Calculated properties

We ran PBEsol on the Mg₂Cl₃Br(112̄0) surface (P6̄m2, No. 187) (8.6 Å thick film) and found that its surface formation energy is 0.06 J/m².
We ran PBE on the (010) surface of Mo2C (Pbcn) (9.1 Å film) and found that its density of states within about 0.2 eV of the Fermi energy is 0.697 states/eV per atom.
When the AlRhCo₂(110) surface (Pmmm, No. 47) (6.3 Å thick film) is calculated with PBEsol, the net spin moment is 0.82 μB per atom.
We ran PBE on the MgLuYAl(110) surface (F4̄3m, No. 216) (7.6 Å thick film) and found that its work function φ is 3.83 eV.
We ran PET-OMAD-S (machine-learned potential) on Nb at the W position (Nb(W)) in α-tungsten disilicide (doped at 1 in 9, biaxially strained by -2.4% in the (001) plane) and found that its substitution energy is -0.32 eV.
We ran PBEsol on Ag substituting for Tl in Mo3TlSe3 (P63/m) (1 in 4) and found that its a-axis length is 8.713 Å, its unit cell dimension c is 4.483 Å, its mean distance between the dopant and its 12 nearest neighbours is 3.443 Å and its volume change per atom is -0.683 %.
When the (010) surface of brookite TiO2 (Pbca) (9.2 Å film) is calculated with PBEsol+U, the computed minimum direct band gap is 2.856 eV. As measured, bulk TiO2 (brookite, Pbca) has a band gap of 3.0 eV.
We ran PBE on the (010) surface of ScGe (Cmcm) (10.1 Å film) and found that its surface formation energy is 1.00 J/m².